{"formula": "gaseous BCl2(NHMe)", "case": "name: dichloro(methylamino)borane", "xc": "B2GP-PLYP-D3(BJ)//ωB97X-D3(BJ)", "remark": "not checked against measurements; the ion is at best metastable; a dipole-bound anion wouldn't show in this basis", "electron affinity E(optimized neutral) − E(optimized anion) [eV]": -0.70}
{"formula": "gaseous SiMe(OH)", "case": "name: hydroxo(methyl)silicon", "xc": "B2GP-PLYP-D3(BJ)//ωB97X-D3(BJ)", "remark": "not checked against measurements; more diffuse functions might bind the anion more; the ion is at best metastable", "electron affinity E(optimized neutral) − E(optimized anion) [eV]": 0.00, "VDE of the anion [eV]": 0.10}
{"formula": "gaseous Nb(SH)2", "case": "name: bis(sulfanyl)niobium", "xc": "PBE0-D3(BJ)//ωB97X-D3(BJ)", "remark": "not checked against measurements; a ground state's spin is unsure", "electron affinity E(optimized neutral) − E(optimized anion) [eV]": 1.49, "VDE of the anion [eV]": 1.92}
{"formula": "gaseous ZrCl2I", "case": "name: dichloroiodozirconium", "xc": "B2GP-PLYP-D3(BJ)//ωB97X-D3(BJ)", "remark": "not checked against measurements; a ground state's spin is unsure", "electron affinity E(optimized neutral) − E(optimized anion) [eV]": 1.46}
{"formula": "gaseous B(NCO)2", "case": "name: bis(isocyanato)boron", "xc": "ωB97M-V//ωB97X-D3(BJ)", "remark": "not checked against measurements", "electron affinity E(optimized neutral) − E(optimized anion) [eV]": 1.27}
{"formula": "gaseous Mn(CO)4", "case": "name: tetracarbonylmanganese", "xc": "r²SCAN-D4//ωB97X-D3(BJ)", "remark": "not checked against measurements; the double hybrid and the other functionals disagree; a ground state's spin is unsure", "electron affinity E(optimized neutral) − E(optimized anion) [eV]": 2.51}
{"formula": "gaseous SOF2", "case": "name: thionyl fluoride", "xc": "ωB97M-V//ωB97X-D3(BJ)", "electron affinity E(optimized neutral) − E(optimized anion) [eV]": 1.11}
{"formula": "gaseous CoS", "case": "name: cobalt monosulfide", "xc": "B2GP-PLYP-D3(BJ)//ωB97X-D3(BJ)", "remark": "not checked against measurements; a ground state's spin is unsure", "electron affinity E(optimized neutral) − E(optimized anion) [eV]": 1.73, "VDE of the anion [eV]": 1.87}
{"formula": "gaseous AlMe2(iBu)", "case": "name: isobutyldimethylaluminium", "xc": "ωB97M-V//ωB97X-D3(BJ)", "remark": "not checked against measurements; the ion is at best metastable", "electron affinity E(optimized neutral) − E(optimized anion) [eV]": -0.14, "VDE of the anion [eV]": 0.57}
{"formula": "gaseous SnH3(NHMe)", "case": "name: trihydrido(methylamido)tin", "xc": "CCSD(T)//ωB97X-D3(BJ)", "remark": "not checked against measurements; the ion is at best metastable", "electron affinity E(optimized neutral) − E(optimized anion) [eV]": -0.31, "VDE of the anion [eV]": 0.97}
{"formula": "gaseous IrO2H2", "case": "name: dihydridodioxoiridium", "xc": "r²SCAN-D4//ωB97X-D3(BJ)", "remark": "not checked against measurements; a ground state's spin is unsure", "electron affinity E(optimized neutral) − E(optimized anion) [eV]": 1.71, "VDE of the anion [eV]": 2.28}
{"formula": "gaseous WClBr", "case": "name: bromochlorotungsten", "xc": "r²SCAN-D4//ωB97X-D3(BJ)", "remark": "not checked against measurements; a ground state's spin is unsure; the ion may have a lower form", "electron affinity E(optimized neutral) − E(optimized anion) [eV]": 1.89, "VDE of the anion [eV]": 2.17}
{"formula": "gaseous Mo(tBu)Cl5", "case": "name: (tert-butyl)pentachloromolybdenum", "xc": "ωB97M-V//ωB97X-D3(BJ)", "remark": "not checked against measurements; far from the other functionals; spin-contaminated; lacks the spin-orbit correction; the neutral has a lower form", "adiabatic electron affinity (rearranged anion) [eV]": 4.60}
{"formula": "gaseous Fe(CO)2(NO)", "case": "name: dicarbonyl(nitrosyl)iron", "xc": "PBE0-D3(BJ)//ωB97X-D3(BJ)", "remark": "not checked against measurements; a ground state's spin is unsure", "electron affinity E(optimized neutral) − E(optimized anion) [eV]": 1.83}
{"formula": "gaseous SiF4(NHMe2)", "case": "name: (dimethylamine)tetrafluorosilicon", "xc": "ωB97M-V//ωB97X-D3(BJ)", "remark": "not checked against measurements; the ion is at best metastable; a dipole-bound anion wouldn't show in this basis", "adiabatic EA (anion relaxes to weakly associated fragments) [eV]": -0.61}
{"formula": "gaseous AlMe2(CH2SiMe3)", "case": "name: dimethyl(trimethylsilylmethyl)aluminium", "xc": "ωB97M-V//ωB97X-D3(BJ)", "remark": "not checked against measurements; the ion is at best metastable", "electron affinity E(optimized neutral) − E(optimized anion) [eV]": -0.06, "VDE of the anion [eV]": 0.65}